DFT results

formula	symmetry	case	method	result
Co2IrRu3Ta2	No. 25	-	r2SCAN	electronic DOS in a window of about ±0.2 eV centered on the Fermi energy 0.917 states/eV per atom
In2Au3	No. 166	-	PBEsol	calculated energy gap 0.00 eV
C16H14IN3S2	No. 1	-	B1WC	calculated smallest direct gap 3.919 eV
GeI3	R-3	at 4 GPa	HSE06+D3	cell parameter a 6.769 Å; c 20.69 Å; mass per unit volume 5.502 g/cc; mean distance to the closest neighbouring atom 2.463 Å; minimum first-shell coordination distance d_min of I 2.487 Å; maximum distance from I to its first-shell neighbors 2.487 Å